- trigonal Al$_{8}$HfSc$_{3}$ (P3m1): r2SCAN meta-GGA Hf-site V$_{zz}$ -2.11 ×10²¹ V/m², Hf-site field-gradient asymmetry parameter 0.00, absolute value of the nuclear quadrupole coupling constant of hafnium 172 MHz, highest ν$_{NQR}$(Hf) 36.9 MHz
- monoclinic RuRaCl$_{6}$ (C2/c): r2SCAN+rVV10 Ra-site V$_{zz}$ 5.84 ×10²¹ V/m², Ra-site field-gradient asymmetry parameter 0.63, Ru-site V$_{zz}$ 16.8 ×10²¹ V/m², Ru-site field-gradient asymmetry parameter 0.09, absolute value of the nuclear quadrupole coupling constant of ruthenium 187 MHz, highest ν$_{NQR}$(Ru) 56.1 MHz
- tetragonal In$_{2}$Pt$_{8}$P (P4/mmm): r2SCAN meta-GGA In-site V$_{zz}$ 0.92 ×10²¹ V/m², In-site field-gradient asymmetry parameter 0.00, absolute value of the nuclear quadrupole coupling constant of indium 17.1 MHz, highest ν$_{NQR}$(In) 2.86 MHz, P-site V$_{zz}$ 0.97 ×10²¹ V/m², P-site field-gradient asymmetry parameter 0.00
- PdSb2O6 (P-31m): r2SCAN meta-GGA Sb-site V$_{zz}$ 6.44 ×10²¹ V/m², Sb-site field-gradient asymmetry parameter 0.00, absolute value of the nuclear quadrupole coupling constant of antimony 84.6 MHz, highest ν$_{NQR}$(Sb) 25.4 MHz, O-site V$_{zz}$ -11.7 ×10²¹ V/m², O-site field-gradient asymmetry parameter 0.23
- trigonal CdKAsCl$_{6}$ (P312): r2SCAN+rVV10 K-site V$_{zz}$ -0.55 ×10²¹ V/m², K-site field-gradient asymmetry parameter 0.00, absolute value of the nuclear quadrupole coupling constant of potassium 0.800 MHz, highest ν$_{NQR}$(K) 0.400 MHz, Cd-site V$_{zz}$ 1.09 ×10²¹ V/m², Cd-site field-gradient asymmetry parameter 0.00
- monoclinic Co$_{5}$Fe (C2/m): r2SCAN meta-GGA Fe-site V$_{zz}$ 1.01 ×10²¹ V/m², Fe-site field-gradient asymmetry parameter 0.15
- orthorhombic MnYBa$_{2}$S$_{5}$ (Cmc2$_{1}$): r2SCAN+rVV10 Y-site V$_{zz}$ 3.31 ×10²¹ V/m², Y-site field-gradient asymmetry parameter 0.16, Mn-site V$_{zz}$ 7.79 ×10²¹ V/m², Mn-site field-gradient asymmetry parameter 0.37, absolute value of the nuclear quadrupole coupling constant of manganese 62.2 MHz, highest ν$_{NQR}$(Mn) 18.2 MHz
- monoclinic CrBiS$_{2}$ (P2/c): r2SCAN meta-GGA Bi-site V$_{zz}$ 74.3 ×10²¹ V/m², Bi-site field-gradient asymmetry parameter 0.01, absolute value of the nuclear quadrupole coupling constant of bismuth 758 MHz, highest ν$_{NQR}$(Bi) 126 MHz, Cr-site V$_{zz}$ 1.13 ×10²¹ V/m², Cr-site field-gradient asymmetry parameter 0.10
- SrAu5Si2Bi (P4/mmm): r2SCAN meta-GGA Bi-site V$_{zz}$ 18.6 ×10²¹ V/m², Bi-site field-gradient asymmetry parameter 0.00, absolute value of the nuclear quadrupole coupling constant of bismuth 190 MHz, highest ν$_{NQR}$(Bi) 31.6 MHz
- tetragonal In$_{3}$La$_{5}$O (I4/mcm): r2SCAN meta-GGA O-site V$_{zz}$ -0.28 ×10²¹ V/m², O-site field-gradient asymmetry parameter 0.00, absolute value of the nuclear quadrupole coupling constant of oxygen 0.176 MHz, highest ν$_{NQR}$(O) 0.053 MHz
- tetragonal SnCu$_{4}$Ba$_{2}$Ge$_{3}$ (P$\bar{4}$m2): r2SCAN meta-GGA Ba-site V$_{zz}$ 3.16 ×10²¹ V/m², Ba-site field-gradient asymmetry parameter 0.38, absolute value of the nuclear quadrupole coupling constant of barium 18.1 MHz, highest ν$_{NQR}$(Ba) 9.24 MHz, Sn-site V$_{zz}$ -20.2 ×10²¹ V/m², Sn-site field-gradient asymmetry parameter 0.00
- triclinic CuSe$_{4}$S$_{2}$Br$_{2}$ (P$\bar{1}$): r2SCAN+rVV10 Cu-site V$_{zz}$ -6.59 ×10²¹ V/m², Cu-site field-gradient asymmetry parameter 0.29, absolute value of the nuclear quadrupole coupling constant of copper 35.1 MHz, highest ν$_{NQR}$(Cu) 17.8 MHz, S-site V$_{zz}$ -27.3 ×10²¹ V/m², S-site field-gradient asymmetry parameter 0.41
- trigonal Re$_{2}$Ba$_{3}$LiO$_{9}$ (P$\bar{3}$m1): r2SCAN meta-GGA Li-site V$_{zz}$ -0.04 ×10²¹ V/m², Re-site V$_{zz}$ -2.39 ×10²¹ V/m², Re-site field-gradient asymmetry parameter 0.24, absolute value of the nuclear quadrupole coupling constant of rhenium 112 MHz, highest ν$_{NQR}$(Re) 33.3 MHz
- hexagonal Sn$_{6}$Fe$_{6}$Hf (P6/mmm): r2SCAN meta-GGA Hf-site V$_{zz}$ -6.59 ×10²¹ V/m², Hf-site field-gradient asymmetry parameter 0.00, absolute value of the nuclear quadrupole coupling constant of hafnium 537 MHz, highest ν$_{NQR}$(Hf) 115 MHz, Fe-site V$_{zz}$ 3.49 ×10²¹ V/m², Fe-site field-gradient asymmetry parameter 0.83
- tetragonal W$_{2}$TiB$_{2}$ (P4/mbm): r2SCAN meta-GGA Ti-site V$_{zz}$ -2.19 ×10²¹ V/m², Ti-site field-gradient asymmetry parameter 0.00, absolute value of the nuclear quadrupole coupling constant of titanium 13.1 MHz, highest ν$_{NQR}$(Ti) 2.80 MHz, W-site V$_{zz}$ -6.07 ×10²¹ V/m², W-site field-gradient asymmetry parameter 0.04
- Hf2GaN (R-3m): r2SCAN meta-GGA Hf-site V$_{zz}$ 5.73 ×10²¹ V/m², Hf-site field-gradient asymmetry parameter 0.00, absolute value of the nuclear quadrupole coupling constant of hafnium 467 MHz, highest ν$_{NQR}$(Hf) 100 MHz, Ga-site V$_{zz}$ -16.3 ×10²¹ V/m², Ga-site field-gradient asymmetry parameter 0.00